{"compound": "LaY2Sb2", "space_group": "P4/mbm", "method": "r2SCAN+rVV10", "electric field gradient Vzz at La [×10²¹ V/m²]": 12.6, "lanthanum electric field gradient (EFG) asymmetry parameter": 0.00, "absolute value of the nuclear quadrupole coupling constant of lanthanum [MHz]": 62.5, "highest ν_NQR(La) [MHz]": 13.4, "electric field gradient Vzz at Y [×10²¹ V/m²]": 3.19, "yttrium electric field gradient (EFG) asymmetry parameter": 0.13}
{"compound": "triclinic C14H20AuNS", "space_group": "P-1", "method": "r2SCAN+rVV10", "absolute value of the nuclear quadrupole coupling constant of gold [MHz]": 1010, "highest ν_NQR(Au) [MHz]": 507}
{"compound": "bilayer with MoSeS on top of BiTeCl", "method": "r2SCAN+rVV10 with HSE06 band edges", "remark": "this method failed a lab check: barrier for holes", "valence band discontinuity ΔEv (positive if higher in BiTeCl) [eV]": -0.847}
{"compound": "scheelite scandium vanadate", "system": "Si(V), in the growth that favours it most", "method": "r2SCAN with HSE06 band edges", "defect formation energy E^f for a mid-gap Fermi level [eV]": 1.05}
{"compound": "monoclinic Zn3Au2Pt", "space_group": "C2/c", "system": "gold-197 Mössbauer spectra", "method": "r2SCAN", "quadrupole splitting (QS) at the Au site [mm/s]": -1.62, "electric field gradient Vzz at Au [×10²¹ V/m²]": -15.1, "gold electric field gradient (EFG) asymmetry parameter": 0.26}
{"compound": "TiMnNi2Pt2Al2", "space_group": "P-4m2", "method": "r2SCAN+SOC", "Ti orbital moment for magnetization along the c axis [Bohr magnetons]": 0.005, "Mn orbital moment for magnetization along the c axis [Bohr magnetons]": 0.017, "Pt orbital moment for magnetization along the c axis [Bohr magnetons]": 0.013, "orbital moment μL of Ti for spins parallel to the a axis [Bohr magnetons]": 0.043, "orbital moment μL of Mn for spins parallel to the a axis [Bohr magnetons]": 0.028}
{"compound": "rhombohedral LaAlO3", "space_group": "R-3c", "system": "Mg on Al's site next to a vacancy of Al", "method": "PBE0", "remark": "a level of Mg_Al–v_Al may be missing", "(4-/2-) transition level above the valence band [eV]": 1.90}
{"compound": "rutile tin dioxide", "space_group": "P42/mnm", "system": "Nb(Sn)", "method": "r2SCAN with HSE06 band edges", "remark": "further charges may be stable", "(0/+) donor level below the conduction band [eV]": 0.09}
{"compound": "Ca4CuAu", "space_group": "C2/c", "system": "197Au Mössbauer spectrum", "method": "r2SCAN", "quadrupole splitting (QS) at the Au site [mm/s]": -1.48, "electric field gradient Vzz at Au [×10²¹ V/m²]": -13.9, "gold electric field gradient (EFG) asymmetry parameter": 0.14}
{"compound": "MoN/GaAs(110) interface", "method": "r2SCAN", "interfacial energy [J/m²]": 1.24}
{"compound": "Ba2OTe", "space_group": "P4/nmm", "system": "interstitial Te, in the growth that favours it most", "method": "r2SCAN+rVV10 with HSE06 band edges", "remark": "further charges may be stable", "charge-state +2 formation energy (EF at the VB maximum) [eV]": 1.23, "charge-state +1 formation energy (EF at the VB maximum) [eV]": 1.69}
{"compound": "monoclinic Ga2Ag2TeS3", "space_group": "C2", "method": "r2SCAN", "root-mean-square displacement of silver atoms along a at 298 K [Å]": 0.174, "rms displacement u_rms of Ag along [010] at T = 298 K [Å]": 0.192, "rms thermal displacement of Ag atoms parallel to c at 298 K [Å]": 0.155, "root-mean-square displacement of gallium atoms along a at 298 K [Å]": 0.106, "rms displacement u_rms of Ga along [010] at T = 298 K [Å]": 0.110, "rms thermal displacement of Ga atoms parallel to c at 298 K [Å]": 0.110}